Computed values

When monoclinic Ta₅₅Sb₈Se₁₀ (C2, monoclinic) is calculated with DFT-r2SCAN, the V/N is 20.1 Å³ per atom.

We ran r²SCAN+rVV10 on cubic Mn₃AlN (Pm3̄m, cubic) and found that its mass density is 5.67 g/cm^3, its decomposition energy (negative if stable) is 224 meV/atom, its cohesive energy (E_coh) is 4.23 eV per atom and its electronic DOS g(EF) is 0.23 per eV per atom.

When monoclinic AgCoP₂S₆ (C2, monoclinic) is calculated with r²SCAN+rVV10, the K0 is 39 GPa.

We ran vdW-DF3-opt2 on monoclinic BiSe₂ (bismuth diselenide) (C2/m, monoclinic) and found that its formation energy from the elements is -0.29 eV per atom.

We ran DFT-r2SCAN on orthorhombic Li₂SnO₃ (lithium metastannate) (Fddd, orthorhombic) and found that its K0 is 101 GPa.

When orthorhombic ZnBe₃Se₄ (Amm2, orthorhombic) is calculated with r²SCAN+rVV10, the net spin moment is 0.00 μB/atom.

We ran DFT-r2SCAN on monoclinic CaAlTaO₅ (P2₁/c, monoclinic) and found that its mass density is 5.41 g/cm^3, its decomposition energy (negative if stable) is 6 meV/atom and its cohesive energy (E_coh) is 6.78 eV per atom.

We ran DFT-r2SCAN on monoclinic YbSnCl₄ (P2/m, monoclinic) and found that its V/N is 30.1 Å³ per atom.

When rhombohedral KZr₂O₂N (R3̄m, rhombohedral) is calculated with DFT-r2SCAN, the V/N is 13.4 Å³ per atom.

When orthorhombic Ti₇Sn₃O₂₀ (Cmmm, orthorhombic) is calculated with DFT-r2SCAN, the net spin moment is 0.00 μB/atom.

We ran DFT-r2SCAN on Cs12O3Te2 (Pm) and found that its net spin moment is 0.00 μB/atom.

We ran DFT-r2SCAN on hexagonal FeRuP (P6̄2m, hexagonal) and found that its mass density is 8.85 g/cm^3, its decomposition energy (negative if stable) is 21 meV/atom, its cohesive energy (E_coh) is 5.19 eV per atom and its electronic DOS g(EF) is 0.60 per eV per atom.